Calculated properties

zinc-blende InP was studied in PBEsol, with the gap widened to HSE06's, where its electronic part of the relative permittivity after widening the bandgap to that of HSE06 equals 9.1 and its static dielectric constant with the band gap corrected to the HSE06 value equals 11.8.

Sr2GaGeP in Cmc2_1, no. 36 was studied in HSE06, where its calculated VBM–CBM gap equals 0.00 eV.

Ca3GeN3 in R-3, no. 148 (temperature: 300, mass of: Ge, mass: 28.1) was studied in Boltzmann equation in r2SCAN, with Ge's mass set to 28.1, where its relative coherence contribution to the lattice thermal conductivity at room temperature (BTE, r2SCAN, one element's mass changed) equals 5.49 %, its Γ_4ph/Γ_total of heat-carrying phonons at room temperature (r2SCAN, BTE, mass of one element changed) equals 4.5 %, its mean free path above which phonons carry half of the heat at room temperature (Boltzmann transport equation, r²SCAN, altered mass for one element) equals 48.2 nm, its lattice thermal conductivity along the a axis at room temperature from the Boltzmann transport equation in r2SCAN with the atomic mass of one element changed equals 7.07 W/m-K, its b-axis lattice thermal conductivity at room temperature (BTE, r2SCAN) with the atomic mass of one element changed equals 7.07 W/m-K and its phonon thermal conductivity in the c direction at room temperature from the BTE with r2SCAN force constants and one element assigned a different mass equals 6.26 W/m-K.

Y2Zr3Si4 in P4_12_12, no. 92 was studied in r2SCAN, from the optical spectrum, where its Drude plasma energy ħω_p equals 1.59 eV.

ZnGeO3 ilmenite (temperature: 300, carriers: electrons, doping: 19) was studied in r2SCAN, where its longitudinal modulus M passed to AMSET equals 287 GPa.

rutile SnO2 in P4_2/mnm, no. 136 (non-spin-polarized) was studied in r2SCAN, where its mass per unit volume equals 6.89 g cm⁻³ and its cohesive energy equals 4.81 eV/atom. Experimentally, SnO2 (P42/mnm) has a cohesive energy of 1381.1 kJ/mol (standard enthalpy of atomisation at 298 K). Experimentally, SnO2 (cassiterite, P42/mnm) has a density of 6.99 g/cm³ (pure material).

Within r2SCAN, a (101)-oriented ZrMnIr surface in Imma, no. 74 is found to have a surface energy γ of 2.21 J/m².

Cu2InAlSe2S2 in P1 was studied in HSE06, where its HSE06 BTE lattice thermal conductivity κL in the best-conducting direction at room temperature equals 5.78 W/m-K.